## bare W(110), (cyclopentadienyl)tris(dimethylamido)hafnium adsorbed on a full inhibitor layer of trichloro(propyl)silane (bound by Si(nPr)Cl3 → SiC3H7* + 3 Cl*; 1.3 per nm²), less one molecule per cell,, 1.48 nm² cell
optB88-vdW//r2SCAN+rVV10 results
remark: not checked against measurements; the inhibitors move aside, over an unknown barrier
E_ads of the molecule (negative = bound): -2.71 eV

## amorphous Si3N4 surface with 4.3 F atoms and 4.3 NH groups per nm², tricarbonyl(trimethylenemethane)ruthenium adsorbed, 1.16 nm² cell
ωB97M-V//r2SCAN+rVV10 results
remark: not checked against measurements; one patch of a glass that a learned potential made; the slab has a lower form
E_ads of the molecule (negative = bound): -0.73 eV